- tetragonal CaPd$_2$GaGe in No. 129, neutral native Ga interstitial (Ga$_{i}$), pure-element reservoirs, 30-atom supercell: optB88-vdW (remark: doubtful: it includes the strain energy of another functional's geometry) formation enthalpy 2.09 eV
- Pb$_2$CdO$_2$I$_2$, N dopant on an O site (N$_{O}$) in a sheet, 1 of 10 replaced: HISS (remark: doubtful) calculated widest DOS gap near the Fermi level E$_F$ 1.831 eV
- MgAg2SiS4 in I-42m, (100) surface, 5.5 Å film: LDA (remark: doubtful: it includes the strain energy of another functional's geometry) γ$_{surf}$ 0.47 J m-2
- orthorhombic Co$_6$AgCu$_7$ in No. 38, Pt dopant on a Co site (Pt$_{Co}$) (site 3 of 6), 16.7% Pt doping: r2SCAN N(E) within ~0.4 eV of E$_F$ 0.611 states/eV per atom, near-E$_F$ spin polarization -50.31 %, total spin magnetic moment of the cell 9.659 Bohr magnetons, maximum local spin moment 2.032 Bohr magnetons
- InGaAl3Sb5 in Imm2, (010) surface, 6.6 Å film: HSE06 average nearest-neighbour interatomic distance 2.684 Å, distance between the top and bottom atomic planes of the slab 5.103 Å, shortest interatomic distance 2.656 Å
- RbNa2Bi in Fm-3m, (110) surface, 14.1 Å film: PET-MAD-S 1.6 (machine-learned potential) γ$_{surf}$ 0.32 J m-2
- orthorhombic Rb$_2$ZrBr$_3$Cl$_3$ in No. 42: SevenNet-0 (machine-learned potential) ΔE$_f$ -1.89 eV/atom
- monoclinic Sc$_6$SiSe$_3$S$_2$ in No. 12: r2SCAN shortest interatomic distance 2.590 Å